{"formula": "B-tantala", "case": "neutral O vacancy (site 3 of 3), 28-atom supercell, Ta-rich conditions", "xc": "r2SCAN meta-GGA", "energy of formation [eV]": 2.41}
{"formula": "Li3Tl", "sg": "Fm-3m", "case": "neutral Li vacancy (next to 4 Li and 4 Tl), 32-atom supercell, Li-rich conditions", "xc": "SevenNet-0 (machine-learned potential)", "energy of formation [eV]": 0.74}
{"formula": "HfTi3C2", "sg": "P-3m1", "case": "neutral Ti vacancy, relative to the pure elements, supercell of 36 atoms", "xc": "DFT (PBEsol)", "energy of formation [eV]": 4.63}
{"formula": "Sc6ReO12", "sg": "R-3", "case": "neutral O vacancy (3-fold site), relative to the pure elements, supercell of 38 atoms", "xc": "r2SCAN meta-GGA", "remark": "doubtful: the cell isn't fully relaxed", "energy of formation [eV]": 4.18}